{"compound": "LaCsTeCl2", "space_group": "Cmcm", "method": "r²SCAN+rVV10", "band centre from the valence band top (filled shells, Te 5s) [eV]": -9.30, "electrons per atom (filled shells, Te 5p)": 4.7, "band centre from the valence band top (filled shells, Te 5p) [eV]": -0.81, "electrons per atom (filled shells, Cl 3p)": 5.6, "band centre from the valence band top (filled shells, Cl 3p) [eV]": -2.29}
{"compound": "ZnBaSi", "space_group": "P-6m2", "method": "DFT (r2SCAN)", "interband ε2 (3 eV)": 15, "interband ε2 (5 eV)": 7.5}
{"compound": "Ta2InBiO8", "space_group": "P-1", "method": "DFT (r2SCAN)", "bulk modulus [GPa]": 147}
{"compound": "NiCuSn2", "space_group": "P-3m1", "method": "DFT (r2SCAN)", "mean Bader basin volume (Ni) [Å³]": 14.2, "mean Bader basin volume (Cu) [Å³]": 14.5, "mean Bader basin volume (Sn) [Å³]": 21.1}
{"compound": "Mg10LaSr", "space_group": "Pmmm", "method": "DFT (r2SCAN)", "electrons per atom (filled shells, La 5d)": 3.0, "band centre from the Fermi level (filled shells, La 5d) [eV]": -1.16, "electrons per atom (filled shells, La 4f)": 0.1, "band centre from the Fermi level (filled shells, La 4f) [eV]": -0.82}
{"compound": "La4O2Se3", "space_group": "C2/m", "method": "DFT (r2SCAN)", "reflectance (450 nm) [%]": 16, "reflectance (550 nm) [%]": 12, "reflectance (633 nm) [%]": 11, "reflectance (650 nm) [%]": 12}
{"compound": "IrScSb", "space_group": "F-43m", "system": "193Ir Mössbauer spectroscopy", "method": "DFT (r2SCAN)", "isomer shift against Ir metal (Ir) [mm/s]": 0.34, "quadrupole splitting (Ir) [mm/s]": 0.00}
{"compound": "Rb2Li2PuO4", "space_group": "C2/m", "method": "DFT (r2SCAN)", "mean electron effective mass [electron masses]": 28.00}
{"compound": "ZnTmRbTe3", "space_group": "Cmcm", "method": "hybrid DFT (HSE06)", "remark": "4f levels left out", "computed band gap [eV]": 2.09}
{"compound": "TlRbBr2", "space_group": "P4/mmm", "method": "r²SCAN+rVV10", "nearest neighbours (Rb–Br) [Å]": 3.47, "nearest neighbours (Tl–Br) [Å]": 3.47}
{"compound": "LaMg2CrH8", "space_group": "P-3m1", "method": "r²SCAN shifted to the HSE06 gap", "refractive index at long wavelengths": 2.47, "electronic permittivity": 6.12, "refractive index at 589 nm": 2.85, "birefringence at long wavelengths": 0.271, "birefringence at 589 nm": 0.141, "onset of direct absorption at 1 per μm [eV]": 1.97}
{"compound": "AuRhNiTi", "space_group": "Pmmm", "method": "DFT (r2SCAN)", "plasma frequency [eV]": 2.54, "rms Fermi velocity [×10⁵ m/s]": 4.81, "resistivity times mean free path [×10⁻¹⁶ Ω m²]": 41.3, "lowest plasma frequency [eV]": 2.25, "highest plasma frequency [eV]": 2.98, "resistivity times mean free path along best axis [×10⁻¹⁶ Ω m²]": 32.2}
{"compound": "Rb3Ag2NiCl8", "space_group": "P-3m1", "method": "r²SCAN+U+rVV10", "electrons per atom (filled shells, Cl 3p)": 5.6, "band centre from the Fermi level (filled shells, Cl 3p) [eV]": -2.09}
{"compound": "Zn8Au2Mn", "space_group": "Immm", "method": "DFT (r2SCAN)", "bulk modulus [GPa]": 101}
{"compound": "Rh3Zr2Si", "space_group": "R-3m", "method": "DFT (r2SCAN)", "states at the Fermi level [per eV per atom]": 0.52}
{"compound": "Ga2Ir3S2", "space_group": "R-3m", "method": "DFT (r2SCAN)", "interband ε2 (0.5 eV)": 15, "interband ε2 (0.75 eV)": 4.8, "interband ε2 (1 eV)": 6.3, "interband ε2 (1.25 eV)": 16, "interband ε2 (1.5 eV)": 20, "interband ε2 (2 eV)": 23}
{"compound": "TiTaInC", "space_group": "P-3m1", "method": "DFT (r2SCAN)", "volume [Å³ per atom]": 15.3}
{"compound": "barium indate", "space_group": "Pmm2", "method": "DFT (r2SCAN)", "distance to the next valence band [eV]": 0.19}
{"compound": "Mn2BiRbCl8", "space_group": "P-1", "method": "hybrid DFT (HSE06)", "computed least direct gap [eV]": 4.09, "computed band gap with spin-orbit coupling [eV]": 3.19}
{"compound": "NiFeHf4", "space_group": "I422", "method": "DFT (r2SCAN)", "mean Bader basin volume (Hf) [Å³]": 17.6, "mean Bader basin volume (Fe) [Å³]": 19.2, "mean Bader basin volume (Ni) [Å³]": 18.8}
{"compound": "C6H14F4HfN2O2", "space_group": "C2/c", "method": "r²SCAN+rVV10", "mean Bader charge (N) [e]": -1.32, "mean Bader charge (H) [e]": 0.09, "mean Bader charge (Hf) [e]": 2.86, "mean Bader charge (C) [e]": 0.70, "mean Bader charge (O) [e]": -1.29, "mean Bader charge (F) [e]": -0.77}
{"compound": "Au3Nb13", "space_group": "Amm2", "method": "DFT (r2SCAN)", "states at the Fermi level [per eV per atom]": 0.74}
{"compound": "PtTi2N", "space_group": "Cmcm", "method": "DFT (r2SCAN)", "states at Fermi level with spin-orbit coupling [per eV per atom]": 0.43, "cohesive energy with spin-orbit coupling [eV/atom]": 6.26}
{"compound": "PuCdBa2O6", "space_group": "P21/c", "method": "DFT (r2SCAN)", "electron density of states mass [m_e]": 16, "effective density of conduction states at 300 K [per cm³]": 1.6e+21, "distance to the next conduction band of its spin [eV]": 0.00, "hole mass [m_e]": 18, "hole density of states mass [m_e]": 8.7, "effective density of valence states at 300 K [per cm³]": 6.4e+20}